Computed values

Task: estimate the RPBE//rev-vdW-DF2 result for C2H4(a) → CH2CH(a) + H(a) on the Pt(111) facet (remark: not checked against measurements).
Answer: reaction energy relative to isolated adsorbed species, without coadsorbate interactions 0.21 eV

Task: estimate the ωB97X-D3(BJ) result for gaseous SiHCl3⁻ (doublet, anion of: trichlorosilane (TCS)).
Answer: ZPVE 0.333 eV, lowest harmonic vibrational frequency 111 1/cm and maximum harmonic vibrational wavenumber 2193 1/cm

Task: estimate the r2SCAN+rVV10 result for a free-standing ZrO2 slab (parent phase: tetragonal P42/nmc, orientation: (110), cation layers: 6) (indices for (a, b, c) = (3.6, 3.6, 5.2) Å, 1 NH3(ads) per 26 Å² on each side) (remark: not checked against measurements).
Answer: energy of the parent bulk crystal relative to the bulk monoclinic (P21/c) phase 60.9 meV per cation

Q: What does ωB97M-V/SMD//B3LYP-D4 give for the first intermediate in the aqueous cleavage of the Si-N bond of SiF3-N(SiH3)2 (a cluster model of silicon nitride) by F⁻ with NH4⁺ (3 further explicit waters, etchant at 1 mol/L, its parts already together, associative path; at this point: adduct)?
A: The Si-N Wiberg bond order (bond to the leaving group) is 0.74, the IAO charge on the central Si atom is 1.99 e and the IAO partial charge of the leaving nitrogen atom is -1.34 e.

Task: estimate the HSE06 result for Pt on Hf's site in HfZrO4 in Pc (net spin 1 μB at charge +1 and 0 μB at charge 0).
Answer: (0/+) donor level above the valence band 1.04 eV and (0/+) donor level below the conduction band 4.58 eV

Q: What does r2SCAN on r2SCAN+rVV10 geometries give for a free-standing (0001) film of 10 cation layers cut from wurtzite (P63mc) AlN (2×2 cell, with 3 × (F⁻ added on the positive face and H⁺ added on the negative face) per 33 Å² cell) (remark: not checked against measurements; sensitive to the arrangement of H)?
A: The vacuum level on the side the polarization points toward minus that on the opposite side is 6.52 eV.

Task: estimate the PBEsol on HSE06 geometries result for interstitial H (charge +1; 1.2 Å into the Si from the interface; nearest its centre are H at 0.0 Å, Si at 1.6 Å and Si at 1.6 Å) in a stack of SiO2 on Si(110) (remark: atoms' shifts narrowly missed their lab check; one small model of the interface; includes a wider rearrangement of the stack).
Answer: initial-state Si 2p core-level shift (CLS) in binding energy due to the defect for a single atom at 1.6 Å from its centre (lower in value of 2 inequivalent sites there) 1.12 eV, initial-state Si 2p core-level shift (CLS) in binding energy due to the defect for a single atom at 1.6 Å from its centre (higher in value of 2 inequivalent sites there) 1.54 eV, change in O 1s binding energy on introducing the defect (initial-state model, 2-atom average at 2.5 Å from the defect centre) 0.84 eV, Si 2p ΔBE due to the defect (initial state, single atom, r = 2.7 Å from the defect centre) 0.08 eV, initial-state Si 2p core-level shift (CLS) in binding energy due to the defect for a single atom at 2.9 Å from its centre (lower in value of 2 inequivalent sites there) 0.45 eV and initial-state Si 2p core-level shift (CLS) in binding energy due to the defect for a single atom at 2.9 Å from its centre (higher in value of 2 inequivalent sites there) 0.52 eV

Q: What does PBE0-D3(BJ) give for gaseous MgCp(OH)?
A: The total dipole moment is 1.39 D, the E_HOMO is -7.00 eV, the computed HOMO-LUMO energy gap is 6.36 eV, the zero-point vibrational correction is 251.7 kJ mol⁻¹, the standard absolute molar entropy, 298 K is 359 J/(mol K) and the strongest infrared absorption peak, harmonic wavenumber is 815 1/cm.

Task: estimate the ωB97M-V//ωB97X-D3(BJ) (ωB97X-V for some structures) result for the ligand-exchange pathway from MoF5 + Si2H6 to MoHF4 + SiH3SiH2F in the gas phase.
Answer: Eckart tunneling correction factor for the highest transition state at 100 °C 1.1, Eckart tunneling correction factor for the highest transition state at 200 °C 1, Eckart tunneling correction factor for the highest transition state at 300 °C 1 and Eckart tunneling correction factor for the highest transition state at 400 °C 1

Q: What does r2SCAN give for an O atom (bonded to 3 In; 3.09 Å from the defect) at interstitial H (charge +1; as a hydroxyl; nearest metals In at 2.6 Å, In at 2.6 Å, In at 2.9 Å, In at 3.0 Å and In at 3.2 Å) in amorphous-phase In2O3 (remark: not checked against measurements; a learned potential made the glass; without the cell's charged background, about 0.2 eV higher per unit of positive charge; with the core hole its sign may differ)?
A: The O 1s XPS binding energy shift (initial-state approximation) referenced to the mean of all O sites in the defect-free film is -0.36 eV and the O 1s binding energy shift in the initial-state approximation, relative to the same atom without the defect is -0.03 eV.

Task: estimate the r2SCAN-D4//ωB97X-D3(BJ) result for the gas-phase dissociative electron attachment e⁻ + TMDSO → (CH3)2SiHOSiH(CH2)CH3 + H⁻ (parent molecule: 1,1,3,3-tetramethyldisiloxane) (remark: not checked against measurements).
Answer: thermochemical threshold at 0 K 3.43 eV

Task: estimate the B2GP-PLYP-D3(BJ)//ωB97X-D3(BJ) result for O⁻ formation from gaseous AlOF2 by electron-induced ion-pair dissociation, leaving AlF2⁺ (remark: not checked against measurements).
Answer: thermochemical threshold at 0 K 11.78 eV

Task: estimate the r2SCAN with semicore states result for an In atom (bonded to 5 O at 2.07 to 2.18 Å) in amorphous In-Zn oxide (In:Zn = 1:3) (defect-free, quenched sample 4) (remark: such values missed their lab check, which had only other elements; a learned potential made the glass).
Answer: QCC C_Q for In-115 313 MHz

Task: estimate the HSE06 on r2SCAN geometries result for an O atom (bonded to 3 In; 3.78 Å from the defect) at an O vacancy holding two H (charge 0; as two H on metals; the missing O was bonded to 3 In and 1 Zn; nearest metals In at 2.0 Å, In at 2.2 Å, In at 2.3 Å, Zn at 3.1 Å and Ga at 3.6 Å) in amorphous multicomponent oxide with In, Ga and Zn cations in a mole ratio of 2:1:1 (remark: such values missed their lab check; a learned potential made the glass).
Answer: C_Q (e²qQ/h) of ¹⁷O 5.45 MHz

Task: estimate the HISS result for an O vacancy with added F near the Si4O5N2/Si(001) interface (a-Si4O5N2 side of interface 1, d = 0.3 Å) (remark: one site in one model; not checked against measurements).
Answer: ΔE_pass (molecular F2 reference, E_F at Si midgap, negative if exothermic) -3.95 eV and passivation reaction energy ΔE_r (products minus reactants, HF source, 1/2 H2 by-product, E_F at mid-gap of Si) -0.91 eV

Q: What does HSE06 ΔSCF on r2SCAN geometries give for a hydroxyl's O at an O vacancy holding two H (charge +2) in low-density a-InGaZnO4 model with ρ = 4.75 g·cm⁻³ (remark: a learned potential made the glass; without the cell's charged background, about 0.2 eV higher per unit of positive charge; some sites include a lasting rearrangement of the glass)?
A: The mean shift in O 1s core-electron binding energy (ΔCEBE) across 8 sites, measured from the oxygen average in the defect-free film is 2.12 eV, the ΔBE(O 1s) relative to the O mean in the defect-free film (min of 8 sites) is 1.75 eV and the highest O 1s core-level shift among 8 sites, relative to the mean O 1s binding energy of the defect-free film is 2.56 eV.